* cubic Sr3V5O12 in Ia-3d, cubic, gap: own, wavelength: 700, thickness: 500: r2SCAN+U with independent particles and r2SCAN+U's gap spread of the onset of absorption between polarisations 0.09 eV, absorption coefficient at 700 nm 10.56 per μm, limiting solar efficiency of a film 500 nm thick 10.4 %, electronic permittivity by independent particles 9.63
* monoclinic LiZnGaSe3 in Cm, monoclinic: r2SCAN+rVV10 with independent particles and HSE06's gap spread of the onset of absorption between polarisations 0.33 eV, electronic permittivity by independent particles 5.70, limiting solar efficiency of a film 500 nm thick 9.7 %, absorption coefficient at 589 nm 0.00 per μm
* Ta3O7F in Cmm2, gap: HSE06, wavelength: 450, thickness: 500: r2SCAN with independent particles and HSE06's gap spread of the onset of absorption between polarisations 0.10 eV, absorption coefficient at 450 nm 0.00 per μm, limiting solar efficiency of a film 500 nm thick 0.0 %, electronic permittivity by independent particles 4.55, Abbe number 26.7
* Fe2O(PO4) in C2/c, gap: HSE06, wavelength: 589, thickness: 200: r2SCAN+U with independent particles and HSE06's gap spread of the onset of absorption between polarisations 1.72 eV, absorption coefficient at 589 nm 1.92 per μm, limiting solar efficiency of a film 200 nm thick 18.9 %, electronic permittivity by independent particles 6.19